Simulation summary

hexagonal GaBNSb (P-6m2)
functional: PBE+D3(BJ)
calculated density: 4.919 g/cm3
average nearest-neighbor distance: 2.028 angstrom
lattice constant a: 3.513 angstrom
c lattice constant: 6.831 angstrom
average of the 3 shortest interatomic distances from the Sb site: 2.028 angstrom